DFT results

r2SCAN+rVV10 predicts that C₇H₁₂Cl₃CuNO [P-1] has a ΔHf of -0.38 eV per atom.
DFT-r2SCAN predicts that Hf₄Zr₃In [Immm] has a spectral extent of optical hyperbolicity of 0.00 eV and a mean imaginary dielectric constant ε₂ due to interband transitions at wavelengths of 800 to 2500 nm of 45.
DFT-r2SCAN gives Hf2TiN2 [Pnma] a density of states at the Fermi energy including spin-orbit interaction of 0.35 per eV per atom and an E_coh with spin-orbit coupling of 6.87 eV per atom.
DFT-r2SCAN gives NdGa₆ [P4/nbm] a σ_abs/V for a small spherical nanoparticle in water at λ = 400–700 nm of 8.4 μm²/μm³ and a σ_abs/V for a small spherical nanoparticle in water at λ = 700–1350 nm of 2.6 μm²/μm³.